- orthorhombic O2 Ti1 (Pca21, no. 29), at 7.5 GPa: CHGNet 0.3.0 (machine-learned potential) (remark: doubtful: this method may have relaxed the cell to another structure than the given one) enthalpy relative to the P21/c structure -23.15 meV/atom
- monoclinic B3 Co4 (C2/c, no. 15): revTPSS (remark: doubtful: it includes the strain energy of another functional's geometry) formation energy -0.30 eV per atom
- CoFeB (Ima2), -1.6% biaxial strain in the (001) plane: PBEsol longest distance from B to its first shell of neighbours 2.130 Å, strain normal to the (001) plane 1.412 %
- 1T-PtSe2 (P-3m1, no. 164): rev-vdW-DF2 lowest optical phonon at the zone centre (negative if imaginary) 163.0 cm⁻¹
- rhombohedral K1 S2 Y1 (R-3m, no. 166): LDA formation energy -2.05 eV per atom
- tetragonal I2 In1 Tl1 (P4/mmm, no. 123): PBEsol formation energy -0.63 eV per atom
- SrPbTiSnO6 (P4/nmm): LDA (remark: doubtful: it includes the strain energy of another functional's geometry) formation energy -2.56 eV per atom
- LiInTe2 (P3m1): MACE-MPA-0 (machine-learned potential) shear modulus (Hill average) 9.61 GPa, Young's modulus (Hill average) 25.00 GPa, elastic constant C11 39.04 GPa, elastic constant C12 20.12 GPa, elastic constant C13 9.86 GPa, elastic constant C33 32.87 GPa